Computed values

PdCu6Zn (P-6m2)
functional: DFT-r2SCAN
plasma frequency: 6.48 eV
rms Fermi velocity: 7.59 ×10⁵ m/s
resistivity times mean free path: 9.84 ×10⁻¹⁶ Ω m²
lowest plasma frequency: 6.01 eV
highest plasma frequency: 7.33 eV
resistivity times mean free path along best axis: 8.51 ×10⁻¹⁶ Ω m²

ScNbRh2 (P4/mmm)
functional: DFT-r2SCAN
plasma frequency: 5.39 eV
rms Fermi velocity: 4.83 ×10⁵ m/s
resistivity times mean free path: 8.78 ×10⁻¹⁶ Ω m²
lowest plasma frequency: 5.03 eV
highest plasma frequency: 6.04 eV
resistivity times mean free path along best axis: 7.62 ×10⁻¹⁶ Ω m²